AgOF [No. 2], (11-4) surface; r²SCAN; surface energy per unit area 0.24 J m-2